DFT results

Measurements on CdO (Fm-3m) find an optical gap of 2.5 eV.
Task: estimate the GGA-PBEsol result for zinc-blende cadmium monoxide.
Answer: calculated band gap 0.00 eV

Q: What does HISS+SOC give for tetragonal LuSc3S4F4 (I4mm, no. 107)?
A: The calculated band gap is 2.16 eV.

Task: estimate the HSE06 hybrid DFT result for tetragonal TaIrCoNi (I-4m2, no. 119) (on the lattice of TaIrPtNi).
Answer: calculated band gap 0.00 eV

Task: estimate the r2SCAN meta-GGA result for tetragonal SnSi2 (I-4m2, no. 119).
Answer: calculated band gap 0.43 eV

Task: estimate the r2SCAN+rVV10 result for CaSn2Pb2S5 (Imm2).
Answer: calculated band gap 0.44 eV

Q: What does M06-SX give for triclinic In2AlGaB2P6 (P1, no. 1)?
A: The calculated band gap is 1.28 eV.

Q: What does optB88-vdW give for orthorhombic Zn3SSeTe (Imm2, no. 44)?
A: The calculated band gap is 0.94 eV.

Q: What does HSE06 hybrid DFT give for tetragonal Ti4CuAg (P4/mmm, no. 123) (on the lattice of Ti4AuAg)?
A: The calculated band gap is 0.00 eV.

Task: estimate the HSE06 hybrid DFT result for BeCuAgGeTe4 (I-4) (remark: doubtful).
Answer: calculated band gap 0.27 eV

Q: What does r2SCAN meta-GGA give for AuSnSb2 (Cmmm) (at 0.5 GPa)?
A: The calculated band gap is 0.00 eV.

Q: What does evGW0@r2SCAN give for monoclinic Sr2CaPbTe4 (P2/m, no. 10) (+1.5% uniaxial strain along [001], other dimensions held)?
A: The calculated band gap is 3.02 eV.

Task: estimate the HSE06 hybrid DFT result for defect chalcopyrite cadmium gallium telluride (on the lattice of MgGa2Te4).
Answer: calculated band gap 1.95 eV